The reaction WF6 → WF5* + F* (dissociative adsorption) on bare GaN film surface, (10-10) orientation (0.99 nm² cell) was studied in ωB97M-V//r²SCAN+rVV10 (remark: not checked against measurements), where its adsorption energy before reaction (negative if bound) equals -2.65 eV and its reaction energy (from the separated reactants to the product) equals -2.52 eV. Within HISS + transition-state theory with r²SCAN prefactors, interstitial H in amorphous In-Zn oxide (In:Zn = 2:1) (mean over sites) (remark: a learned potential made the glass; not checked against measurements; leaves out hops that are too fast for the theory, which lowers the mean) is found to have a log10 of the lowest-barrier hop's rate per second (charge +1, the proton moves to another O, at 400 °C) of 7.5. the elementary step CCHCHCHCO* + * → CHCHCHC* + CO* on Ir(100) was studied in RPBE//rev-vdW-DF2 (remark: not checked against measurements), where its reaction energy (each species adsorbed separately) equals -1.16 eV. Within rev-vdW-DF2, the reaction SiH4* + Cl* → SiH3* + HCl* on Si-terminated MnP-type RhSi(011) (axes b < a < c) precovered with 8.8 Cl per nm² (1.58 nm² cell) (remark: this method missed its lab check on clean surfaces' barriers; DFT didn't follow the whole path) is found to have an activation barrier from the separately adsorbed reactants of 0.90 eV and a reverse activation barrier from the separately adsorbed products of 1.36 eV. Within r²SCAN+rVV10, monoclinic (P21/c) ZrO2 with Ba on 6.25% of the cation sites and Nb on 12.5% of the cation sites (stress-free, one quasi-random Zr26Nb4Ba2O64 cell) (remark: not checked against measurements) is found to have a calculated band gap (counting any defect levels) of 3.12 eV. Y at the Σ13 (510)[001] symmetric tilt grain boundary in bcc Mo (one solute atom per 0.76 nm²) was studied in r2SCAN (remark: not checked against measurements), where its free-surface segregation energy from a substitutional site in bulk Mo (negative if bound) (solute at its most stable site on either fracture surface) equals -3.72 eV. Within PBEsol on r²SCAN+rVV10 geometries, the Mo(110)/wz-Al0.67Sc0.33N(0001)/Mo(110) heterostructure under short-circuit conditions (8 cation planes thick, ordered alloy with zigzag chains of the rarer cation, bcc Mo strained to fit the film, abrupt single-domain model, with Pt in place of the metal of the electrode's first plane at its top interface, at the bottom electrode) (remark: the same calculation in r2SCAN+rVV10 missed its lab check; an electrode reconstructed; includes any change in the interface's bonding) is found to have a change in the electron barrier on polarization switching (pointing away from the electrode minus toward it) of -0.26 eV. Interstitial Zn in zinc-blende SiGe in F-43m (an ordered alloy, charge +1, spin 1/2, about Td symmetry, nucleus: Si with 4 Ge at 2.40 Å, 9.91 Å from the atom with the most spin, mean of 12 alike) was studied in PBEsol on HSE06 geometries (remark: another electronic state than HSE06's; not a gapped ground state in this method), where its net spin on the atom (in its Voronoi cell) equals 0.005 electrons. La impurity in tungsten in Im-3m was studied in PBEsol on r²SCAN geometries (remark: the same calculation in r2SCAN missed its lab check on differences between solutes; may not be converged with the cell's size; this route is in doubt), where its equilibrium activation energy of diffusion by vacancies, from its most stable site equals 4.72 eV. Substitutional silicon on the aluminum site adjacent to substitutional nitrogen on the oxygen site in α-alumina (in its lowest form at each charge) was studied in HSE06 (remark: not checked against measurements), where its relaxation volume (charge +1, Fermi level at the valence band top) equals -0.3 Å³ and its relaxation volume (charge +1, Fermi level at the conduction band bottom) equals 7.9 Å³. A Zn atom (bonded to 5 O; 3.78 Å from the defect) at an O vacancy (charge +2; the missing O was bonded to 2 In and 1 Zn; nearest metals Zn at 2.3 Å, In at 2.3 Å, In at 2.5 Å, Zn at 3.0 Å and Zn at 3.1 Å) in amorphous In-Zn-O with In:Zn = 5:1 was studied in LAK on r²SCAN geometries (remark: such values missed their lab check; a learned potential made the glass), where its quadrupole coupling C_Q of ⁶⁷Zn equals 20.7 MHz. Within ωB97X-D3(BJ), the gas-phase ligand exchange Hf(N(CH3)2)3Cp + SiH2Cl2 → Hf(N(CH3)2)2CpCl + SiH2ClN(CH3)2 is found to have a Hf-Cl distance (new bond in the first product) of 2.41 Å, a Hf-Cl Mayer bond order (new bond in the first product) of 1.01, a Hirshfeld charge on the Hf in the first product of 0.58 e, a Si-N distance (new bond in the second product) of 1.70 Å, a Si-N Mayer bond order (new bond in the second product) of 1.21 and a Hirshfeld charge on the Si in the second product of 0.36 e.